Crystal & Symmetry & Method & Result \\
\hline
Bi$_3$Te$_2$S & P$\bar{3}$m1 & r2SCAN+rVV10 & sulfur electric field gradient (V$_{zz}$) -7.23 ×10²¹ V/m²; asymmetry parameter η of the S EFG tensor 0.00; size of the S NMR quadrupolar coupling C$_Q$ 12.1 MHz; highest NQR transition frequency for S 6.07 MHz \\
Ca2LaYSe4 & P2/m & r2SCAN+rVV10 & lanthanum electric field gradient (V$_{zz}$) -0.97 ×10²¹ V/m²; asymmetry parameter η of the La EFG tensor 0.46; size of the La NMR quadrupolar coupling C$_Q$ 4.82 MHz; highest NQR transition frequency for La 1.01 MHz; yttrium electric field gradient (V$_{zz}$) -0.73 ×10²¹ V/m²; asymmetry parameter η of the Y EFG tensor 0.07 \\
Cs$_2$Se$_2$Cl & C2/m & r2SCAN+rVV10 & chlorine electric field gradient (V$_{zz}$) -0.26 ×10²¹ V/m²; asymmetry parameter η of the Cl EFG tensor 0.15; size of the Cl NMR quadrupolar coupling C$_Q$ 0.522 MHz; highest NQR transition frequency for Cl 0.262 MHz \\
PdGa12Al6 & R-3 & DFT-r2SCAN & palladium electric field gradient (V$_{zz}$) 1.74 ×10²¹ V/m²; asymmetry parameter η of the Pd EFG tensor 0.00; size of the Pd NMR quadrupolar coupling C$_Q$ 27.7 MHz; highest NQR transition frequency for Pd 8.32 MHz; aluminum electric field gradient (V$_{zz}$) 1.52 ×10²¹ V/m²; asymmetry parameter η of the Al EFG tensor 0.62 \\
Ba$_2$InO$_3$I & P4/nmm & r2SCAN+rVV10 & indium electric field gradient (V$_{zz}$) 3.22 ×10²¹ V/m²; asymmetry parameter η of the In EFG tensor 0.00; size of the In NMR quadrupolar coupling C$_Q$ 60.2 MHz; highest NQR transition frequency for In 10.0 MHz; iodine electric field gradient (V$_{zz}$) 9.80 ×10²¹ V/m²; asymmetry parameter η of the I EFG tensor 0.00 \\
Ba3Ag9In2 & Immm & DFT-r2SCAN & indium electric field gradient (V$_{zz}$) 4.50 ×10²¹ V/m²; asymmetry parameter η of the In EFG tensor 0.32; size of the In NMR quadrupolar coupling C$_Q$ 84.0 MHz; highest NQR transition frequency for In 13.9 MHz \\
MgNi$_2$Ge & P6$_3$/mmc & DFT-r2SCAN & magnesium electric field gradient (V$_{zz}$) -0.99 ×10²¹ V/m²; asymmetry parameter η of the Mg EFG tensor 0.00; size of the Mg NMR quadrupolar coupling C$_Q$ 4.78 MHz; highest NQR transition frequency for Mg 1.43 MHz; nickel electric field gradient (V$_{zz}$) -2.12 ×10²¹ V/m²; asymmetry parameter η of the Ni EFG tensor 0.00 \\
NaTlFeCl$_5$ & C2/c & r2SCAN+U+rVV10 & iron electric field gradient (V$_{zz}$) -1.76 ×10²¹ V/m²; asymmetry parameter η of the Fe EFG tensor 0.85 \\